At the HSE06 level, SnPbGe2Si8 (No. 1) (+1.2% biaxial strain in the (010) plane) shows a calculated smallest direct gap of 1.006 eV, an energy relative to the unstrained cell of 3.449 meV/atom and a mean in-plane stress, positive in tension of 1.985 GPa.
According to TASK, In3GaSeS3 (No. 6) (-3% biaxial strain in the (001) plane, other dimensions held) has a calculated smallest direct gap of 2.666 eV.
According to HSE06, Al4P3As (No. 38) (-1.5% biaxial strain in the (010) plane) has a calculated smallest direct gap of 1.938 eV.
At the TPSSh level, MgCd3Hg2Te6 (No. 156) (+3.6% uniaxial strain along [1-100], other dimensions held) shows a calculated smallest direct gap of 0.674 eV.
At the r2SCAN+D3(BJ) level, B2Cl3I3 (No. 174) (at 1 GPa) shows a calculated smallest direct gap of 2.994 eV.
At the HSE06 level, K2TaNbO6 (No. 44) (-2% biaxial strain in the (010) plane) (remark: doubtful: the cell's symmetry or starting geometry may have kept it from a lower structure) shows a calculated smallest direct gap of 3.175 eV.
At the GW (G0W0 from HSE06) level, BaPbBiTaO6 (Cm) shows a calculated smallest direct gap of 3.374 eV.
At the PBEsol+D3(BJ) level, LiCa2AgI6 (No. 146) shows a calculated smallest direct gap of 3.312 eV.
According to HSE06, Na2CuBi (No. 63) has a calculated smallest direct gap of 1.038 eV.
At the HSE06 level, MgIn2SeSTe2 (No. 1) shows a calculated smallest direct gap of 1.918 eV.
At the HSE06 level, Na2Li2SnO4 (C2/m) (+3% uniaxial strain along [100], other dimensions held) shows a calculated smallest direct gap of 3.744 eV.
At the HSE06 level, NaLiH4O2BrI (Pm) (at 8 GPa) shows a calculated smallest direct gap of 5.459 eV.
At the PBEsol level, Ruddlesden-Popper K3Zn2F7 shows a calculated smallest direct gap of 5.469 eV.
At the TM level, Mg2AgGaTe4 (No. 121) (+4.5% uniaxial strain along [001]) shows a calculated smallest direct gap of 1.534 eV.
At the mTASK level, Zn2Mg2SeTe3 (R3m) (-1% uniaxial strain along [11-20]) shows a calculated smallest direct gap of 3.087 eV.
According to DD-r2SCANH, LaSH (No. 187) has a calculated smallest direct gap of 3.821 eV.